Formula; Space group; Functional; Result
Zr6MnAu2; P-62m; r²SCAN; "Au quadrupolar coupling magnitude 406 MHz; highest ν_NQR(Au) 203 MHz"
YAgAu2Zn2 intermetallic; P-3m1; r²SCAN; "Au quadrupolar coupling magnitude 247 MHz; highest ν_NQR(Au) 123 MHz"
ScAuGe (scandium gold germanide); P-62m; r²SCAN; "Au quadrupolar coupling magnitude 123 MHz; highest ν_NQR(Au) 66.5 MHz"
CsIrTeO6; Imma; r²SCAN; "Ir quadrupolar coupling magnitude 620 MHz; highest ν_NQR(Ir) 317 MHz"
Ca6IrPt intermetallic; P-31c; r²SCAN; "Ir quadrupolar coupling magnitude 48.9 MHz; highest ν_NQR(Ir) 24.4 MHz; principal EFG component Vzz at the Pt site 2.27 ×10²¹ V/m²; platinum electric field gradient (EFG) asymmetry parameter 0.00"
FeRh2Ir2; Immm; r²SCAN; "Ir quadrupolar coupling magnitude 98.0 MHz; highest ν_NQR(Ir) 52.6 MHz"
AuIrSe4 (gold iridium selenide); P2/m; r²SCAN; "Ir quadrupolar coupling magnitude 140 MHz; highest ν_NQR(Ir) 71.0 MHz"
LaHfTiIr2 intermetallic; I-4m2; r²SCAN; "Hf quadrupolar coupling magnitude 1812 MHz; highest ν_NQR(Hf) 388 MHz"
LaAuGa2Al intermetallic; Imm2; r²SCAN; "Au quadrupolar coupling magnitude 37.5 MHz; highest ν_NQR(Au) 18.8 MHz"
KAu(NO3)4; P21/c; r²SCAN; "Au quadrupolar coupling magnitude 74.9 MHz; highest ν_NQR(Au) 37.8 MHz"
LaMg2PtAu; I4mm; r²SCAN; "Au quadrupolar coupling magnitude 320 MHz; highest ν_NQR(Au) 160 MHz"
Sr2Au3Sn6 intermetallic; P-62m; r²SCAN; "Au quadrupolar coupling magnitude 81.9 MHz; highest ν_NQR(Au) 43.5 MHz"
Cu2HgSnTe2S2; C2; r2SCAN+rVV10; "Hg quadrupolar coupling magnitude 35.8 MHz; highest ν_NQR(Hg) 17.9 MHz"
ordered Hf0.5Zr0.5Au2; P4/mmm; r²SCAN; "Zr quadrupolar coupling magnitude 1.14 MHz; highest ν_NQR(Zr) 0.342 MHz"
BaHgIn3 intermetallic; I4mm; r²SCAN; "Hg quadrupolar coupling magnitude 66.4 MHz; highest ν_NQR(Hg) 33.2 MHz"
VCo2Pt8 intermetallic; C2/m; r²SCAN; "Co quadrupolar coupling magnitude 18.7 MHz; highest ν_NQR(Co) 3.87 MHz"
Nb2AuAl; P4/mmm; r²SCAN; "Au quadrupolar coupling magnitude 308 MHz; highest ν_NQR(Au) 154 MHz"
Ca2HfIr4Ge3 (calcium hafnium iridium germanide); P-4m2; r²SCAN; "Hf quadrupolar coupling magnitude 133 MHz; highest ν_NQR(Hf) 28.4 MHz"
ScPd3Au2; Cmmm; r²SCAN; "Au quadrupolar coupling magnitude 154 MHz; highest ν_NQR(Au) 78.9 MHz"
Pt6Ba2GeB; R-3m; r²SCAN; "B quadrupolar coupling magnitude 0.198 MHz; highest ν_NQR(B) 0.099 MHz"
LaAuOTe; Cmme; r²SCAN; "Au quadrupolar coupling magnitude 370 MHz; highest ν_NQR(Au) 189 MHz"
ScIrSn intermetallic; P63/mmc; r²SCAN; "Ir quadrupolar coupling magnitude 695 MHz; highest ν_NQR(Ir) 347 MHz"
HgSrAs2O7; P-1; r²SCAN; "Hg quadrupolar coupling magnitude 198 MHz; highest ν_NQR(Hg) 104 MHz"
Rb3K2AuBi2 intermetallic; R-3m; r2SCAN+rVV10; "Au quadrupolar coupling magnitude 596 MHz; highest ν_NQR(Au) 298 MHz"
Cs6Rb2Au2O (cesium rubidium gold oxide); C2/m; r²SCAN; "Au quadrupolar coupling magnitude 73.3 MHz; highest ν_NQR(Au) 36.7 MHz"
La2Ir2Ge2C; C2/m; r²SCAN; "Ir quadrupolar coupling magnitude 110 MHz; highest ν_NQR(Ir) 59.2 MHz"
HfHg3Te2F6; P-3m1; r2SCAN+rVV10; "Hf quadrupolar coupling magnitude 704 MHz; highest ν_NQR(Hf) 151 MHz"
SrAu2Si2 (strontium gold silicide); I4/mmm; r²SCAN; "Au quadrupolar coupling magnitude 76.7 MHz; highest ν_NQR(Au) 38.3 MHz; principal EFG component Vzz at the Si site 0.15 ×10²¹ V/m²"
Mn2N (dimanganese nitride); Cmcm; r²SCAN; "N quadrupolar coupling magnitude 0.948 MHz; highest ν_NQR(N) 0.929 MHz"
Mg2Ir3Sn intermetallic; R-3m; r²SCAN; "Ir quadrupolar coupling magnitude 580 MHz; highest ν_NQR(Ir) 290 MHz"
La5Mg4Ga4 intermetallic; I4/m; r²SCAN; "Ga quadrupolar coupling magnitude 16.5 MHz; highest ν_NQR(Ga) 8.70 MHz"
Y4MgS2 (yttrium magnesium sulfide); Cmcm; r2SCAN+rVV10; "S quadrupolar coupling magnitude 1.64 MHz; highest ν_NQR(S) 0.884 MHz"